{"formula": "ordered AlP0.5As0.25Sb0.25", "sg": "Pmm2, orthorhombic", "case": "(010) plane strained biaxially by -3%", "xc": "r²SCAN", "E(ε) − E(0) [meV per atom]": 20.98, "mean in-plane stress σ_∥ (positive = tensile) [GPa]": -4.969}